Computed values

Formula & Symmetry & Case & Functional & Theoretical band-gap energy [eV] \\
\hline
Al1 Au1 O2 & Pna2$_{1}$ & on the lattice of AgAlO2 & HSE & 2.18 \\
O8 Si1 Y4 & C2/m & at 3 GPa & HSE06@PBE & 5.23 \\
Cu4 Pb4 S1 Se4 Te1 & P$\bar{1}$ & +2.4% biaxial strain in the (100) plane & HSE & 0.59 \\
Cd1 Cs1 N3 O6 & R3 & - & GW (G0W0 from PBE) & 5.08 \\